α-PbO (P4/nmm), +3% biaxial strain in the (110) plane, other dimensions held | rVV10 | minimum optical phonon frequency ω_min at the Γ point (imaginary modes negative): 75.29 cm⁻¹
ScRh3 (P63/mmc) | LDA | minimum optical phonon frequency ω_min at the Γ point (imaginary modes negative): 106.2 cm⁻¹
CaRhNiSi₂ (I-4m2), +1.2% uniaxial strain along [110] | SevenNet-l3i5 (machine-learned potential) | minimum optical phonon frequency ω_min at the Γ point (imaginary modes negative): 135.4 cm⁻¹
Cs2Na3AgF6 (C2) | r²SCAN | minimum optical phonon frequency ω_min at the Γ point (imaginary modes negative): 45.96 cm⁻¹ | average high-frequency dielectric constant: 2.242 | directionally averaged long-wavelength refractive index: 1.497
SiO2 (Ibam), -2.4% uniaxial strain along [100] | PBEsol | minimum optical phonon frequency ω_min at the Γ point (imaginary modes negative): -40.20 cm⁻¹ | average high-frequency dielectric constant: 2.467 | directionally averaged long-wavelength refractive index: 1.571 [experimental value: unstrained SiO2 (amorphous): electronic permittivity = 2.25; unstrained SiO2 (quartz): refractive index = 1.544 (at 589 nm, uniaxial crystal)]
MgTi₂O₄ (Fd-3m) | r²SCAN | minimum optical phonon frequency ω_min at the Γ point (imaginary modes negative): 183.7 cm⁻¹
PdSe2Br6 (P-1), at 4 GPa | optB88-vdW (remark: doubtful: it relaxed to a cell whose proportions differ from the given one's by over 8%) | minimum optical phonon frequency ω_min at the Γ point (imaginary modes negative): 40.00 cm⁻¹
Y₂Fe₂CSi₂ (C2/m), at 1.5 GPa | PBEsol | minimum optical phonon frequency ω_min at the Γ point (imaginary modes negative): 150.8 cm⁻¹
MgBeZn₂Se₄ (R3m) | HSE06 | minimum optical phonon frequency ω_min at the Γ point (imaginary modes negative): 43.87 cm⁻¹
AlInPBi (Pmm2) | PET-MAD-S 1.6 (machine-learned potential) | minimum optical phonon frequency ω_min at the Γ point (imaginary modes negative): 55.12 cm⁻¹
Mo2Co (I4/mcm) | PET-OMat-S (machine-learned potential) | minimum optical phonon frequency ω_min at the Γ point (imaginary modes negative): 151.7 cm⁻¹
AgCdBi (C2/m), on the lattice of AgZnBi | HSE06 | minimum optical phonon frequency ω_min at the Γ point (imaginary modes negative): 22.78 cm⁻¹
hexagonal Sc₃In | r²SCAN | minimum optical phonon frequency ω_min at the Γ point (imaginary modes negative): 85.90 cm⁻¹
CoNiCuSn₂ (P3m1) | PET-OMat-S (machine-learned potential) | minimum optical phonon frequency ω_min at the Γ point (imaginary modes negative): 101.6 cm⁻¹
Ba₂SrAs₂ (P-3m1) | r²SCAN | minimum optical phonon frequency ω_min at the Γ point (imaginary modes negative): 70.64 cm⁻¹
Cd₂HgZnSe₃S (Pmm2) | PBEsol | minimum optical phonon frequency ω_min at the Γ point (imaginary modes negative): 23.75 cm⁻¹